Crystal, Space group, Case, Functional, Remark, low-frequency dielectric constant, measured
LiCuSc₂Se₄, No. 121, [100]–[001] shear strain: +5.4%, DFT (r2SCAN), -, 9.0, -
LiVF₆, No. 12, "+2.4% strain along [001], no Poisson relaxation", DFT (r2SCAN), -, 7.5, -
Na₂SrGeCl₆, No. 146, constrained to the Ag₂SrGeCl₆ lattice, DFT (PBEsol), -, 10.0, -
ScLiSe₂, No. 160, -, DFT (r2SCAN), -, 14.1, -
NaCuSe, No. 63, at a pressure of 4 GPa, DFT (PBEsol), -, 11.1, -
CsCaAs, P4/nmm, -, DFT (PBEsol), -, 12.5, -
LuBiO₃, No. 148, at a pressure of 2 GPa, DFT (r2SCAN), -, 26.9, -
rhombohedral KNbO3, R3m, +3% shear strain between [11-20] and [1-100], DFT (r2SCAN), doubtful: two programs disagree under PBEsol, 38.2, "unstrained KNbO3 (Amm2): static permittivity = 1000 (single crystal, component paired with r42)"